formula	symmetry	case	method	remark	theoretical band-gap energy [eV]	experimental value
Ho2O3	No. 164	-	hybrid DFT (HSE06)	not the ground state	5.6	Ho2O3 (Ia-3): band gap = 5.3 eV
MoCr	No. 221	(1 1 0) surface, 10.5 Å film	HSE12s	-	0.0	-
MoGeO4	No. 109	-	hybrid DFT (HSE06)	doubtful	0.5	-
Cs2ThI6	P-3m1	(0001) surface, 20.5 Å film	hybrid DFT (HSE06)	-	4.1	-